Simulation summary

At the r²SCAN+rVV10 shifted to the HSE06 gap level, FrRb<sub>2</sub>Au<sub>3</sub>Sb<sub>2</sub> (R-3m, rhombohedral) shows a n<sub>⊥c</sub> (λ = 589 nm) of 4.02 and a refractive index n<sub>c</sub> at 589 nm of 4.05.
According to r²SCAN+U shifted to the HSE06 gap, VAsO<sub>2</sub>Br (P2<sub>1</sub>/m, monoclinic) has a refractive index at 589 nm for light polarized almost perpendicular to the bc plane of 2.08, a principal refractive index at 589 nm (axis inclined 8° to c) of 2.16 and a refractive index along the b axis at 589 nm of 2.19.
According to r²SCAN shifted to the HSE06 gap, LiSiS<sub>2</sub> (P2/m, monoclinic) has a refractive index n for 589 nm light polarised normal to (001) of 2.22, a refractive index along the b axis at 589 nm of 2.40 and a refractive index along the a axis at 589 nm of 2.46.
At the r²SCAN+rVV10 shifted to the HSE06 gap level, SrCa<sub>5</sub>Sb<sub>4</sub> (C2/m, monoclinic) shows a principal refractive index at 589 nm (axis inclined 20° to c) of 3.28, a refractive index at 589 nm in a direction 15° from the a axis of 3.63 and a refractive index along the b axis at 589 nm of 3.69.
According to r²SCAN+rVV10 shifted to the HSE06 gap, WNBr<sub>3</sub> (P-1, triclinic) has a refractive index at 589 nm in a direction 27° from the a axis of 2.86, a principal refractive index at 589 nm (axis inclined 41° to c) of 3.02 and a refractive index at 589 nm for light polarized at 4° to b of 3.22.
According to r²SCAN+rVV10 shifted to the HSE06 gap, C<sub>14</sub>H<sub>10</sub>Li<sub>2</sub>O<sub>6</sub> (P2<sub>1</sub>/c, monoclinic) has a refractive index at 589 nm in a direction 26° from the a axis of 2.07, a refractive index along the b axis at 589 nm of 2.41 and a principal refractive index at 589 nm (axis inclined 31° to c) of 2.60.
According to r²SCAN shifted to the HSE06 gap, CsPrSiO<sub>4</sub> (P2<sub>1</sub>/m, monoclinic) has a refractive index at 589 nm approximately along c* of 1.72, a refractive index along the b axis at 589 nm of 1.72 and a refractive index at 589 nm in a direction 4° from the a axis of 1.76.
According to r²SCAN shifted to the HSE06 gap, CaMg<sub>2</sub>Se<sub>3</sub> (Immm, orthorhombic) has a refractive index along the a axis at 589 nm of 2.51, a refractive index along the b axis at 589 nm of 2.52 and a refractive index n<sub>c</sub> at 589 nm of 2.52.
At the r²SCAN shifted to the HSE06 gap level, SrPO<sub>3</sub>F (P2<sub>1</sub>/c, monoclinic) shows a principal refractive index at 589 nm (axis inclined 57° to c) of 1.57, a refractive index along the b axis at 589 nm of 1.60 and a refractive index at 589 nm in a direction 18° from the a axis of 1.61.
According to r²SCAN shifted to the HSE06 gap, LiMg<sub>2</sub>NpO<sub>6</sub> (R3, rhombohedral) has a n<sub>⊥c</sub> (λ = 589 nm) of 2.14 and a refractive index n<sub>c</sub> at 589 nm of 2.11.
At the r²SCAN shifted to the HSE06 gap + spin-orbit coupling level, Sr<sub>3</sub>PbS<sub>4</sub> (Pmmm, orthorhombic) shows a refractive index along the a axis at 589 nm of 2.58, a refractive index along the b axis at 589 nm of 3.26 and a refractive index n<sub>c</sub> at 589 nm of 2.56.
According to r²SCAN shifted to the HSE06 gap, Cs<sub>3</sub>AmF<sub>7</sub> (Cm, monoclinic) has a n(589 nm) for E ⊥ bc of 1.50, a refractive index n<sub>c</sub> at 589 nm of 1.51 and a refractive index along the b axis at 589 nm of 1.52.
At the r²SCAN+rVV10 shifted to the HSE06 gap level, RbGdBeTe3 (Cmcm) shows a refractive index along the a axis at 589 nm of 3.13, a refractive index along the b axis at 589 nm of 2.59 and a refractive index n<sub>c</sub> at 589 nm of 2.86.
At the r²SCAN shifted to the HSE06 gap level, Cu<sub>2</sub>S<sub>2</sub>O<sub>7</sub> (C2/c, monoclinic) shows a refractive index along the b axis at 589 nm of 1.73, a refractive index n for 589 nm light polarised normal to (001) of 1.73 and a refractive index along the a axis at 589 nm of 1.75.
At the r²SCAN+rVV10 shifted to the HSE06 gap level, Na3NpO4(OH)2·6H2O (C2/c) shows a refractive index along the a axis at 589 nm of 1.58, a refractive index along the b axis at 589 nm of 1.67 and a refractive index n for 589 nm light polarised normal to (001) of 1.73.
In the lab, SnS (orthorhombic) shows a refractive index of 3.6 (single crystal, infrared, extrapolated to zero wavelength, excluding lattice and free-carrier parts, infrared reflection). At the r²SCAN+rVV10 shifted to the HSE06 gap level, SnS (Fddd) shows a refractive index along the a axis at 589 nm of 4.15, a refractive index along the b axis at 589 nm of 4.08 and a refractive index n<sub>c</sub> at 589 nm of 5.22.
According to r²SCAN shifted to the HSE06 gap, Sr2CaPuO6 (P21/c) has a principal refractive index at 589 nm (axis inclined 14° to c) of 2.00, a refractive index along the b axis at 589 nm of 2.03 and a refractive index at 589 nm in a direction 49° from the a axis of 2.04.
In the lab, Ca2(SO4)2·H2O (C2) shows a refractive index of 1.558 (bassanite, single crystal, at 589 nm, in the basal plane). According to r²SCAN shifted to the HSE06 gap, Ca2(SO4)2·H2O (C2) has a refractive index along the b axis at 589 nm of 1.60, a principal refractive index at 589 nm (axis inclined 4° to c) of 1.60 and a refractive index at 589 nm for light polarized almost perpendicular to the bc plane of 1.62.
At the r²SCAN+rVV10 shifted to the HSE06 gap level, Bi<sub>2</sub>TeI (R-3m, rhombohedral) shows a n<sub>⊥c</sub> (λ = 589 nm) of 4.34 and a refractive index n<sub>c</sub> at 589 nm of 3.78.
In experiments on LaOBr (tetragonal, P4/nmm), the refractive index is 2 (Tb- or Tm-doped phosphor). According to r²SCAN shifted to the HSE06 gap, LaOBr (P4/nmm, tetragonal) has a n<sub>⊥c</sub> (λ = 589 nm) of 2.08 and a refractive index n<sub>c</sub> at 589 nm of 2.03.
At the r²SCAN shifted to the HSE06 gap level, BaLaCuO3 (Cmcm) shows a refractive index along the a axis at 589 nm of 2.11, a refractive index along the b axis at 589 nm of 2.01 and a refractive index n<sub>c</sub> at 589 nm of 2.03.
At the r²SCAN+U+rVV10 shifted to the HSE06 gap level, VClF (C2/m, monoclinic) shows a n(589 nm) for E ⊥ bc of 1.75, a refractive index along the b axis at 589 nm of 1.79 and a refractive index n<sub>c</sub> at 589 nm of 1.82.
According to r²SCAN+rVV10 shifted to the HSE06 gap, Sr2PbTe3 (Immm) has a refractive index along the a axis at 589 nm of 3.14, a refractive index along the b axis at 589 nm of 4.40 and a refractive index n<sub>c</sub> at 589 nm of 3.07.
According to r²SCAN shifted to the HSE06 gap, Pr<sub>2</sub>O<sub>2</sub>(CO<sub>3</sub>) (Cmcm, orthorhombic) has a refractive index along the a axis at 589 nm of 1.83, a refractive index along the b axis at 589 nm of 1.92 and a refractive index n<sub>c</sub> at 589 nm of 1.90.
At the r²SCAN+rVV10 shifted to the HSE06 gap level, NaYIn<sub>2</sub>Br<sub>6</sub> (R3, rhombohedral) shows a n<sub>⊥c</sub> (λ = 589 nm) of 2.09 and a refractive index n<sub>c</sub> at 589 nm of 2.05.
Measurements on ScF3 (Pm-3m) find a refractive index of 1.401 (at 589 nm) and a refractive index of 1.401 (at 589 nm, only one index listed). At the r²SCAN shifted to the HSE06 gap level, rhombohedral ScF<sub>3</sub> (R-3c, rhombohedral) shows a n<sub>⊥c</sub> (λ = 589 nm) of 1.43 and a refractive index n<sub>c</sub> at 589 nm of 1.44.
According to r²SCAN+rVV10 shifted to the HSE06 gap, Ba6Sn7S20 (C2/c) has a refractive index along the b axis at 589 nm of 2.46, a principal refractive index at 589 nm (axis inclined 45° to c) of 2.52 and a refractive index at 589 nm in a direction 44° from the a axis of 2.53.
At the r²SCAN+rVV10 shifted to the HSE06 gap level, Au<sub>2</sub>Sb<sub>3</sub>Xe<sub>2</sub>F<sub>19</sub> (P-1, triclinic) shows a principal refractive index at 589 nm (axis inclined 48° to c) of 0.00, a refractive index at 589 nm in a direction 40° from the a axis of 1.58 and a refractive index at 589 nm for light polarized at 42° to b of 1.86.
According to r²SCAN shifted to the HSE06 gap, Nd<sub>3</sub>FeGaSe<sub>7</sub> (P6<sub>3</sub>, hexagonal) has a n<sub>⊥c</sub> (λ = 589 nm) of 2.73 and a refractive index n<sub>c</sub> at 589 nm of 2.78.
At the r²SCAN+U+rVV10 shifted to the HSE06 gap level, CoOF<sub>3</sub> (C2/m, monoclinic) shows a refractive index along the b axis at 589 nm of 1.69, a principal refractive index at 589 nm (axis inclined 4° to c) of 1.73 and a refractive index at 589 nm for light polarized almost perpendicular to the bc plane of 1.92.
At the r²SCAN+U shifted to the HSE06 gap level, K<sub>2</sub>Co<sub>2</sub>PtO<sub>6</sub> (C2/m, monoclinic) shows a refractive index n for 589 nm light polarised normal to (001) of 2.01, a refractive index along the b axis at 589 nm of 2.33 and a refractive index along the a axis at 589 nm of 2.33.
According to r²SCAN+rVV10 shifted to the HSE06 gap, C<sub>17</sub>H<sub>17</sub>BrO<sub>3</sub> (P-1, triclinic) has a refractive index at 589 nm for light polarized at 35° to b of 1.60, a principal refractive index at 589 nm (axis inclined 43° to c) of 1.77 and a refractive index at 589 nm in a direction 48° from the a axis of 1.85.